Within r²SCAN, Si_C near the 4H-SiC(11-20)/SiO2 interface (distance to interface 1: 2.0 Å, within 4H-SiC, site coordination: 4 Si) (remark: one site in one model; includes a wider rearrangement of the stack; the same calculation in HSE06 missed its lab check) is found to have a (+2/+1) charge transition level above the VBM of 4H-SiC of 0.33 eV and a (+1/0) charge transition level above the VBM of 4H-SiC of 0.40 eV.
a Si vacancy near the Al2O3/4H-SiC(0001) interface (Si-face 4H-SiC (0001) with Al2O3, interface 1, site 0.8 Å inside the 4H-SiC bonded to 3 C atoms and 1 O atoms) was studied in r²SCAN (remark: one site in one model; the defect moves or rebonds away from this site; not converged with the cell's size; the same calculation in HSE06 missed its lab check), where its (+2/-4) charge transition level above the VBM of 4H-SiC equals 1.18 eV.